{"formula": "pristine TiN (100) facet", "case": "surface Ti atom (bonded to 5 N, and to Cl of the adsorbate; 0.1 Å below the adsorbate-free surface's top heavy atom) beside intact adsorbed SiMe3Cl, coverage 0.86 per nm²", "xc": "r2SCAN+rVV10", "remark": "at best metastable, as a reacted form is lower", "shortest bond length Ti-N [Å]": 2.04, "longest bond length Ti-N [Å]": 2.13, "bond length Ti-Cl (to the adsorbate) [Å]": 2.80}